DFT results

An O atom (bonded to 2 Ga and 1 Zn; 2.75 Å from the defect) at interstitial H (charge -1; as H on metal; nearest metals Zn at 1.6 Å, In at 1.8 Å, Ga at 2.5 Å, Zn at 3.0 Å and In at 3.2 Å) in amorphous InGaZnO4 generated with a cooling rate of 270 K/ps was studied in HSE06 on r2SCAN geometries (remark: such values missed their lab check; a learned potential made the glass; usually not the lowest form at this charge), where its ¹⁷O quadrupolar coupling constant C_Q equals 5.13 MHz.
The reaction Mo(CO)6 → Mo(CO)5* + CO at a full inhibitor layer of trimethoxy(phenyl)silane (bound by SiPh(OMe)3 + H* → SiC8H11O2* + CH4O; 2.1 per nm²), less one molecule per cell, on non-crystalline SiO2 with 4.1 surface OH groups per square nanometer (surface cell area 1.45 nm², p = 10 Pa) was studied in transition-state theory on HSE06-D3(BJ)//r2SCAN+rVV10 (remark: not checked against measurements; one patch of a glass that a learned potential made; the reference layer relaxed to a lower form; the slab has a lower form; with estimated vibrations), where its log10 of the net rate per site in s⁻¹ at 150 °C, ignoring competing reactions equals -6.4, its log10 of the net rate per site in s⁻¹ at 250 °C, ignoring competing reactions equals -5.2 and its log10 of the net rate per site in s⁻¹ at 350 °C, ignoring competing reactions equals -4.4.